Relaxed structures from a DFT study of Sr on Zn's site in MgZn7Se8 (F-43m)

They can include metastable forms and reference structures, such as a clean host or a free molecule. Learned potentials proposed many of the starting structures, and made any amorphous part.

A periodic cell (Mg4Se32SrZn27), relaxed in r2SCAN:
64
Lattice="0 11.4043 0 -11.4043 0 0 0 0 11.4043" pbc="T T T"
Zn -8.557 2.847 0.002
Zn -2.849 8.556 0.004
Se -4.261 1.385 1.385
Se -1.385 4.261 1.382
Se -10.017 7.144 1.383
Se -7.143 10.018 1.382
Se -1.454 9.951 1.447
Se -9.946 1.459 1.453
Se -7.159 4.244 1.45
Se -4.242 7.163 1.455
Zn -8.561 0.002 2.842
Zn -11.402 2.845 2.844
Zn -5.706 2.777 2.778
Zn -8.629 5.696 2.777
Zn -2.785 5.697 2.778
Zn -5.708 8.62 2.779
Zn -0.014 8.556 2.843
Zn -2.849 11.391 2.845
Se -4.045 4.038 4.041
Se -7.369 7.36 4.039
Se -7.166 1.454 4.234
Se -9.948 4.235 4.236
Se -1.461 7.162 4.237
Se -4.243 9.941 4.238
Se -1.388 1.386 4.255
Se -10.019 10.016 4.254
Mg -5.699 0.004 5.696
Zn 0.001 0 5.698
Zn -8.621 2.779 5.702
Zn -2.781 2.777 5.702
Mg -11.401 5.702 5.695
Sr -5.688 5.72 5.679
Zn -8.628 8.622 5.701
Zn -2.784 8.619 5.704
Se -10.012 1.388 7.143
Se -1.387 10.017 7.14
Se -4.239 1.456 7.162
Se -1.454 4.244 7.157
Se -9.949 7.164 7.161
Se -7.16 9.948 7.155
Se -7.351 4.052 7.346
Se -4.046 7.356 7.362
Zn -2.848 0.002 8.555
Zn -5.704 2.784 8.619
Zn -0.007 2.846 8.553
Zn -8.622 5.697 8.615
Zn -2.783 5.697 8.623
Zn -11.403 8.555 8.555
Zn -5.708 8.619 8.622
Zn -8.557 11.394 8.555
Se -1.458 1.458 9.942
Se -4.238 4.237 9.947
Se -7.168 7.164 9.944
Se -9.947 9.944 9.941
Se -7.144 1.391 10.009
Se -10.013 4.258 10.008
Se -1.389 7.144 10.012
Se -4.26 10.014 10.01
Mg -11.4 0.003 11.396
Zn -5.702 0 11.398
Zn -2.847 2.844 11.4
Zn -11.403 5.702 11.398
Mg -5.7 5.704 11.395
Zn -8.559 8.556 11.398

A periodic cell (Mg4Se32SrZn27, charge +2), relaxed in r2SCAN with forces of up to 0.13 eV/Å left:
64
Lattice="0 11.4043 0 -11.4043 0 0 0 0 11.4043" pbc="T T T"
Mg -11.372 0.032 0.022
Zn -8.55 2.883 0.037
Mg -5.592 5.724 0.013
Zn -2.856 8.529 0.027
Zn -8.567 8.589 0.006
Se -10.1 7.21 1.288
Se -4.219 1.385 1.377
Se -7.147 10.046 1.407
Se -1.484 10.001 1.424
Se -9.919 1.499 1.496
Se -7.14 4.336 1.516
Se -1.441 4.28 1.462
Se -4.223 7.189 1.532
Zn -6.091 2.358 2.371
Zn -8.768 5.95 2.785
Zn -2.572 5.953 2.811
Zn -5.735 8.638 2.82
Zn -11.296 8.76 2.756
Zn -8.561 0.029 2.883
Zn -11.376 2.875 2.882
Zn -2.847 11.369 2.904
Se -7.338 7.388 4.138
Se -1.159 7.314 4.185
Se -7.154 1.508 4.339
Se -1.445 1.465 4.279
Se -9.862 4.257 4.254
Se -4.228 9.908 4.261
Se -9.994 10.107 4.308
Sr -6.49 4.686 4.685
Se -3.594 4.764 4.763
Zn -2.772 8.438 5.588
Mg -5.589 0.023 5.721
Mg -11.315 5.731 5.718
Zn -8.656 8.635 5.737
Zn -0.137 11.36 5.72
Zn -8.767 2.776 5.951
Zn -2.564 2.815 5.957
Se -4.077 6.447 6.444
Se -1.527 9.909 7.133
Se -7.155 10.008 7.129
Se -10.101 1.285 7.214
Se -4.217 1.538 7.188
Se -9.941 7.221 7.217
Se -1.147 4.193 7.309
Se -7.334 4.13 7.383
Zn -2.767 5.587 8.431
Zn -2.861 0.021 8.529
Zn -5.73 2.817 8.646
Zn -8.653 5.734 8.628
Zn -0.041 8.572 8.582
Zn -8.563 11.398 8.588
Zn -11.292 2.759 8.762
Zn -6.063 8.867 8.872
Se -4.221 4.268 9.903
Se -1.528 7.13 9.911
Se -7.146 1.407 10.042
Se -1.49 1.429 9.994
Se -7.167 7.13 10.009
Se -9.958 9.951 9.953
Se -4.257 9.966 9.964
Se -9.985 4.306 10.106
Zn -2.845 2.908 11.369
Zn -0.131 5.716 11.363
Zn -5.69 11.371 11.374

A periodic cell (Mg4Se32SrZn27), relaxed in r2SCAN:
64
Lattice="0 11.4043 0 -11.4043 0 0 0 0 11.4043" pbc="T T T"
Se -9.726 1.225 1.23
Se -1.67 4.519 1.183
Se -4.277 1.427 1.424
Se -9.973 7.132 1.42
Se -4.284 7.207 1.438
Se -7.091 9.944 1.412
Se -7.161 4.251 1.452
Se -1.458 9.954 1.458
Sr -0.018 2.866 2.834
Zn -2.932 5.772 2.846
Zn -5.704 8.556 2.85
Zn -5.711 2.85 2.85
Zn -8.487 5.767 2.853
Zn -0.001 8.553 2.851
Zn -8.489 11.335 2.853
Zn -2.924 11.335 2.857
Se -7.167 1.458 4.243
Se -1.462 7.155 4.237
Se -4.278 4.278 4.274
Se -7.088 7.167 4.286
Se -4.281 9.905 4.264
Se -9.972 9.976 4.278
Se -1.659 1.194 4.509
Se -9.728 4.471 4.477
Mg -5.698 0.007 5.695
Zn -5.7 5.706 5.704
Zn -2.852 8.544 5.705
Zn -8.54 8.558 5.707
Zn -8.49 2.849 5.771
Zn -2.923 2.846 5.771
Mg -0.005 5.777 5.773
Zn 0 11.336 5.77
Se -9.972 1.424 7.131
Se -4.274 7.131 7.128
Se -4.281 1.439 7.201
Se -1.459 4.244 7.154
Se -7.091 4.291 7.16
Se -9.917 7.192 7.189
Se -1.438 9.94 7.165
Se -7.146 9.954 7.153
Zn -5.705 2.853 8.549
Zn -2.85 5.705 8.548
Zn -11.388 8.556 8.549
Zn -8.542 11.399 8.55
Zn -0.002 2.851 8.553
Zn -8.545 5.705 8.558
Zn -5.703 8.555 8.552
Zn -2.851 11.401 8.56
Se -7.088 1.417 9.938
Se -4.285 4.263 9.9
Se -7.152 7.16 9.945
Se -1.435 7.175 9.932
Se -9.918 9.915 9.914
Se -1.462 1.464 9.951
Se -9.972 4.28 9.974
Se -4.274 9.981 9.975
Zn -8.486 2.85 11.34
Zn -2.931 2.855 11.334
Zn -0.001 5.774 11.33
Mg -0.004 11.334 11.329
Mg -5.699 5.705 11.402
Zn -8.543 8.546 11.401
Zn -2.85 8.562 11.4
Zn -5.701 11.403 11.401

A periodic cell (Mg4Se32SrZn27, charge +2), relaxed in r2SCAN with forces of up to 0.15 eV/Å left:
64
Lattice="0 11.4043 0 -11.4043 0 0 0 0 11.4043" pbc="T T T"
Mg -5.729 5.663 0.04
Zn -8.538 8.51 0.032
Zn -2.852 8.585 0.051
Se -9.731 1.198 1.306
Se -4.575 1.3 1.401
Se -7.263 4.227 1.472
Se -9.994 7.082 1.516
Se -4.228 7.135 1.458
Se -7.112 9.851 1.464
Se -1.478 9.975 1.49
Sr -10.615 3.864 1.831
Se -2.108 3.819 1.882
Zn -2.913 0.139 2.736
Zn -5.85 2.811 2.891
Zn -0.134 8.525 2.885
Zn -5.559 8.605 2.876
Zn -8.481 11.299 2.888
Zn -3.155 5.739 3.095
Zn -8.355 5.785 3.099
Se -1.587 2.148 3.551
Se -4.121 10.029 4.242
Se -7.206 1.387 4.315
Se -1.502 7.079 4.271
Se -9.989 9.901 4.263
Se -4.573 4.301 4.401
Se -6.996 7.264 4.355
Se -9.738 4.389 4.508
Zn -2.91 2.967 5.56
Zn -2.859 8.527 5.692
Mg -5.66 11.378 5.726
Zn -8.48 2.813 5.809
Mg -11.391 5.732 5.786
Zn -8.531 8.54 5.752
Zn -5.809 5.763 5.884
Zn -11.048 11.076 6.032
Se -4.118 1.457 7.072
Se -1.477 4.212 7.132
Se -1.446 9.975 7.131
Se -9.985 1.438 7.209
Se -4.257 7.139 7.17
Se -9.917 7.164 7.222
Se -7.135 9.929 7.178
Se -7.112 4.238 7.254
Zn -5.555 2.824 8.493
Zn -2.854 5.648 8.522
Zn -11.395 8.573 8.527
Zn -2.86 0.009 8.58
Zn -0.133 2.817 8.582
Zn -8.536 5.673 8.594
Zn -5.711 8.521 8.585
Zn -8.533 11.348 8.574
Se -6.993 1.347 9.836
Se -1.475 7.175 9.93
Se -9.922 9.877 9.943
Se -1.503 1.432 10.026
Se -9.996 4.192 10.022
Se -4.231 4.243 9.971
Se -7.166 7.126 9.98
Se -4.258 9.936 9.968
Zn -11.022 6.178 10.933
Zn -8.354 2.611 11.307
Zn -5.811 11.223 11.343
Zn -3.157 2.606 11.366
Mg -11.391 11.322 11.375

A periodic cell (Mg8Se64SrZn55), relaxed in r2SCAN with forces of up to 0.13 eV/Å left:
128
Lattice="-11.4043 0 11.4043 0 11.4043 11.4043 -11.4043 11.4043 0" pbc="T T T"
Zn -2.851 2.849 0.005
Zn -8.556 8.553 0.004
Zn -2.853 0.002 2.853
Zn -0.004 2.849 2.852
Zn -11.405 8.553 2.853
Zn -8.556 11.402 2.852
Se -4.276 4.273 4.276
Se -7.13 7.127 4.277
Se -9.98 9.976 4.275
Se -12.832 12.827 4.275
Zn -5.704 5.702 5.703
Zn -14.187 8.625 5.709
Zn -8.556 8.555 5.706
Zn -11.404 11.405 5.691
Mg -5.702 11.401 5.703
Zn -8.623 14.186 5.705
Zn -14.256 14.255 5.705
Mg -11.403 17.103 5.704
Se -7.131 4.273 7.131
Se -4.276 7.127 7.131
Se -12.79 10.018 7.141
Se -10.018 12.789 7.141
Se -9.95 7.16 7.161
Se -7.163 9.945 7.163
Se -15.649 12.859 7.161
Se -12.863 15.645 7.163
Zn -8.555 0.004 8.554
Zn -11.403 2.851 8.555
Zn -14.186 5.703 8.625
Zn -8.556 5.706 8.555
Zn -17.11 8.625 8.624
Zn -11.4 8.556 8.558
Zn -5.706 8.555 8.556
Zn -0.005 8.554 8.555
Zn -14.255 11.411 8.558
Zn -8.556 11.399 8.557
Zn -2.852 11.403 8.555
Zn -5.705 14.188 8.624
Zn -17.106 14.255 8.554
Zn -11.413 14.252 8.557
Zn -14.255 17.105 8.555
Zn -8.625 17.106 8.623
Se -9.945 9.944 9.946
Se -12.862 12.86 9.948
Se -15.647 15.645 9.947
Se -9.979 4.271 9.979
Se -12.79 7.137 10.021
Se -7.161 7.159 9.95
Se -15.672 10.018 10.021
Se -4.274 9.976 9.98
Se -18.537 12.828 9.979
Se -7.14 12.79 10.018
Se -10.018 15.667 10.018
Se -12.832 18.533 9.98
Zn -8.556 2.85 11.402
Zn -11.406 5.687 11.405
Zn -14.254 8.557 11.41
Zn -8.558 8.555 11.4
Zn -2.853 8.553 11.404
Zn -17.123 11.404 11.405
Mg -11.405 11.4 11.406
Zn -5.691 11.406 11.404
Zn -14.254 14.251 11.399
Zn -8.558 14.253 11.411
Mg -17.106 17.103 11.407
Zn -11.404 17.118 11.403
Mg -5.703 17.104 11.404
Mg -11.405 22.804 11.406
Se -12.832 4.27 12.832
Se -10.022 7.136 12.79
Se -18.537 9.976 12.832
Se -7.142 10.019 12.789
Se -15.673 12.787 12.79
Se -4.275 12.827 12.832
Se -12.79 15.668 12.79
Se -9.981 18.533 12.832
Se -15.649 7.16 12.861
Se -12.865 9.943 12.864
Se -21.351 12.861 12.864
Se -9.948 12.861 12.862
Se -18.57 15.643 12.866
Se -7.163 15.646 12.863
Se -15.649 18.565 12.867
Se -12.867 21.346 12.867
Zn -8.626 5.702 14.185
Zn -5.709 8.625 14.186
Zn -17.11 14.184 14.185
Zn -14.186 17.105 14.184
Zn -14.256 5.706 14.255
Zn -17.106 8.554 14.255
Zn -11.411 8.557 14.253
Zn -14.253 11.4 14.252
Zn -8.559 11.412 14.254
Zn -11.4 14.252 14.253
Zn -5.706 14.255 14.256
Zn -8.555 17.105 14.255
Se -15.444 15.441 15.443
Se -18.769 18.766 15.448
Se -12.86 7.159 15.649
Se -15.647 9.945 15.647
Se -18.567 12.863 15.649
Se -7.161 12.859 15.65
Se -21.349 15.642 15.646
Se -9.948 15.645 15.647
Se -12.868 18.565 15.649
Se -15.646 21.344 15.646
Se -10.021 10.018 15.671
Se -12.79 12.787 15.672
Zn -14.255 8.554 17.105
Zn -8.626 8.625 17.107
Zn -11.406 11.405 17.121
Zn -14.186 14.185 17.108
Zn -8.555 14.255 17.105
Sr -17.095 17.11 17.093
Mg -11.406 17.103 17.107
Mg -17.107 22.803 17.108
Se -12.832 9.976 18.537
Se -9.98 12.829 18.536
Se -15.648 12.864 18.567
Se -12.867 15.643 18.569
Se -21.35 18.566 18.567
Se -18.571 21.347 18.569
Se -18.767 15.448 18.767
Se -15.45 18.765 18.768
Se -15.645 15.643 21.35
Se -18.568 18.565 21.349
Se -21.349 21.347 21.349
Se -12.863 12.861 21.351

A periodic cell (Mg4Se32SrZn27, charge +2), relaxed in HSE06:
64
Lattice="0 11.4043 0 -11.4043 0 0 0 0 11.4043" pbc="T T T"
Mg -11.371 0.031 0.022
Zn -8.549 2.884 0.045
Mg -5.587 5.718 0.021
Zn -2.854 8.534 0.022
Zn -8.554 8.599 0.002
Se -10.105 7.218 1.275
Se -4.212 1.377 1.371
Se -1.483 10.008 1.422
Se -7.143 10.05 1.414
Se -9.926 1.497 1.494
Se -7.137 4.347 1.52
Se -1.442 4.279 1.468
Se -4.227 7.192 1.527
Zn -6.092 2.354 2.361
Zn -8.777 5.95 2.775
Zn -2.579 5.954 2.81
Zn -5.731 8.639 2.822
Zn -11.301 8.758 2.762
Zn -8.557 0.038 2.884
Zn -11.375 2.878 2.883
Zn -2.848 11.372 2.911
Se -7.334 7.378 4.133
Se -1.159 7.3 4.195
Se -7.149 1.517 4.347
Se -1.445 1.47 4.278
Se -9.856 4.259 4.258
Se -4.23 9.908 4.27
Se -9.985 10.104 4.304
Sr -6.503 4.677 4.676
Se -3.604 4.792 4.791
Zn -2.774 8.433 5.587
Mg -5.585 0.031 5.714
Mg -11.31 5.729 5.716
Zn -8.647 8.63 5.736
Zn -0.141 11.354 5.709
Zn -8.776 2.769 5.957
Zn -2.573 2.813 5.957
Se -4.091 6.447 6.446
Se -1.532 9.906 7.125
Se -7.148 10.018 7.118
Se -10.107 1.272 7.221
Se -4.221 1.529 7.191
Se -9.946 7.217 7.216
Se -1.15 4.204 7.295
Se -7.329 4.127 7.375
Zn -2.772 5.586 8.429
Zn -2.856 0.017 8.534
Zn -5.727 2.817 8.644
Zn -8.645 5.73 8.624
Zn -0.048 8.573 8.579
Zn -8.551 11.399 8.6
Zn -11.297 2.766 8.759
Zn -6.053 8.858 8.863
Se -4.224 4.272 9.905
Se -1.531 7.125 9.909
Se -7.142 1.414 10.049
Se -1.489 1.429 10.003
Se -7.159 7.118 10.017
Se -9.964 9.953 9.953
Se -4.253 9.966 9.965
Se -9.978 4.304 10.106
Zn -2.847 2.915 11.376
Zn -0.136 5.707 11.357
Zn -5.687 11.37 11.373

A periodic cell (Mg4Se32SrZn27), relaxed in HSE06 with forces of up to 0.19 eV/Å left:
64
Lattice="0 11.4043 0 -11.4043 0 0 0 0 11.4043" pbc="T T T"
Zn -8.554 2.848 0.002
Zn -2.85 8.554 0.005
Se -4.259 1.387 1.386
Se -9.948 1.456 1.449
Se -1.386 4.258 1.383
Se -10.018 7.143 1.385
Se -7.147 10.017 1.38
Se -1.452 9.952 1.447
Se -7.156 4.249 1.454
Se -4.247 7.157 1.457
Zn -8.559 0.002 2.845
Zn -11.402 2.845 2.846
Zn -5.703 2.78 2.781
Zn -8.625 5.7 2.781
Zn -2.786 5.692 2.781
Zn -5.713 8.619 2.781
Zn -0.012 8.554 2.845
Zn -2.85 11.392 2.846
Se -4.062 4.053 4.056
Se -7.352 7.343 4.055
Se -7.16 1.456 4.241
Se -9.947 4.243 4.242
Se -1.462 7.157 4.242
Se -4.247 9.941 4.243
Se -1.39 1.386 4.256
Se -10.018 10.015 4.254
Mg -5.7 0.002 5.696
Zn 0.001 0 5.698
Zn -8.617 2.785 5.706
Zn -2.785 2.781 5.697
Mg -11.402 5.703 5.695
Sr -5.691 5.715 5.681
Zn -8.624 8.619 5.697
Zn -2.786 8.617 5.708
Se -10.014 1.39 7.141
Se -1.386 10.017 7.14
Se -4.245 1.457 7.155
Se -1.458 4.247 7.15
Se -9.948 7.158 7.154
Se -7.155 9.946 7.15
Se -7.329 4.074 7.325
Se -4.062 7.34 7.346
Zn -2.85 0.001 8.554
Zn -5.709 2.786 8.614
Zn -0.007 2.848 8.551
Zn -8.618 5.694 8.612
Zn -2.785 5.7 8.619
Zn -11.401 8.554 8.554
Zn -5.703 8.618 8.618
Zn -8.556 11.396 8.55
Se -1.454 1.455 9.944
Se -4.245 4.243 9.943
Se -7.16 7.158 9.942
Se -9.948 9.95 9.945
Se -7.145 1.389 10.008
Se -10.013 4.258 10.009
Se -1.389 7.144 10.012
Se -4.261 10.015 10.012
Mg -11.401 0.003 11.397
Zn -5.702 0.001 11.4
Zn -2.849 2.845 11.399
Mg -5.701 5.704 11.398
Zn 0.001 5.701 11.399
Zn -8.559 8.552 11.398

A periodic cell (Mg4Se32SrZn27, charge +2), relaxed in DD-RSH-CAM with forces of up to 0.15 eV/Å left:
64
Lattice="0 11.4043 0 -11.4043 0 0 0 0 11.4043" pbc="T T T"
Mg -11.366 0.032 0.023
Zn -8.546 2.893 0.044
Mg -5.585 5.722 0.022
Zn -2.849 8.536 0.023
Zn -8.55 8.6 0.004
Se -10.112 7.217 1.267
Se -4.207 1.376 1.37
Se -1.473 10.011 1.42
Se -7.138 10.056 1.413
Se -9.925 1.494 1.492
Se -1.444 4.282 1.475
Se -7.126 4.356 1.522
Se -4.232 7.19 1.526
Zn -6.094 2.346 2.352
Zn -8.78 5.955 2.765
Zn -2.582 5.961 2.815
Zn -5.739 8.634 2.829
Zn -11.295 8.756 2.765
Zn -8.554 0.038 2.892
Zn -11.372 2.881 2.886
Zn -2.841 11.374 2.911
Se -7.329 7.358 4.144
Se -1.154 7.298 4.21
Se -1.447 1.476 4.282
Se -9.855 4.265 4.262
Se -4.236 9.917 4.271
Se -9.987 10.107 4.311
Se -7.138 1.519 4.355
Sr -6.525 4.681 4.679
Se -3.629 4.78 4.78
Zn -2.792 8.427 5.593
Mg -5.583 0.032 5.717
Mg -11.299 5.731 5.718
Zn -8.64 8.629 5.736
Zn -0.151 11.349 5.711
Zn -8.782 2.762 5.959
Zn -2.576 2.819 5.964
Se -4.127 6.436 6.436
Se -1.538 9.898 7.128
Se -7.138 10.021 7.113
Se -10.114 1.264 7.222
Se -4.226 1.528 7.189
Se -9.943 7.215 7.213
Se -1.145 4.219 7.292
Se -7.326 4.135 7.359
Zn -2.788 5.593 8.423
Zn -2.852 0.018 8.535
Zn -5.733 2.824 8.64
Zn -8.64 5.731 8.623
Zn -0.045 8.573 8.58
Zn -8.546 11.401 8.6
Zn -11.292 2.769 8.757
Zn -6.034 8.832 8.835
Se -4.23 4.276 9.914
Se -1.539 7.126 9.902
Se -1.478 1.425 10.006
Se -7.149 7.114 10.019
Se -9.965 9.958 9.958
Se -4.248 9.953 9.953
Se -7.138 1.413 10.056
Se -9.98 4.309 10.108
Zn -2.84 2.915 11.377
Zn -0.147 5.708 11.351
Zn -5.671 11.363 11.365

A periodic cell (Mg4Se32SrZn27), relaxed in DD-RSH-CAM:
64
Lattice="0 11.4043 0 -11.4043 0 0 0 0 11.4043" pbc="T T T"
Zn -8.555 2.848 0.003
Zn -2.849 8.555 0.006
Se -9.955 1.449 1.444
Se -4.258 1.386 1.386
Se -7.15 4.254 1.446
Se -1.387 4.256 1.383
Se -10.018 7.145 1.385
Se -7.148 10.017 1.381
Se -1.446 9.958 1.44
Se -4.253 7.152 1.451
Zn -8.56 0.002 2.844
Zn -11.402 2.844 2.845
Zn -5.705 2.778 2.779
Zn -8.626 5.698 2.778
Zn -2.784 5.695 2.779
Zn -5.71 8.621 2.779
Zn -0.012 8.555 2.844
Zn -2.849 11.392 2.845
Se -4.057 4.049 4.052
Se -7.357 7.348 4.051
Se -7.155 1.448 4.246
Se -9.954 4.247 4.247
Se -1.456 7.151 4.248
Se -4.252 9.948 4.248
Se -1.39 1.386 4.253
Se -10.018 10.014 4.253
Mg -5.699 0.002 5.695
Zn 0.001 0 5.699
Zn -8.619 2.783 5.703
Zn -2.783 2.779 5.7
Mg -11.401 5.704 5.694
Sr -5.687 5.719 5.678
Zn -8.626 8.621 5.7
Zn -2.784 8.619 5.706
Se -10.013 1.39 7.144
Se -1.45 4.254 7.145
Se -7.15 9.953 7.144
Se -1.387 10.017 7.143
Se -4.25 1.449 7.151
Se -9.955 7.153 7.15
Se -7.336 4.066 7.332
Se -4.058 7.345 7.35
Zn -2.849 0.002 8.555
Zn -5.706 2.784 8.616
Zn -0.008 2.847 8.552
Zn -8.62 5.697 8.614
Zn -2.783 5.697 8.62
Zn -11.402 8.555 8.555
Zn -5.706 8.62 8.62
Zn -8.556 11.395 8.551
Se -7.156 7.153 9.95
Se -7.148 1.39 10.008
Se -1.449 1.449 9.95
Se -4.25 4.248 9.951
Se -10.013 4.255 10.008
Se -1.39 7.145 10.012
Se -9.954 9.954 9.951
Se -4.259 10.014 10.012
Mg -11.4 0.003 11.396
Zn -5.703 0.001 11.399
Zn -2.848 2.843 11.399
Mg -5.7 5.705 11.397
Zn 0.001 5.7 11.398
Zn -8.56 8.554 11.398
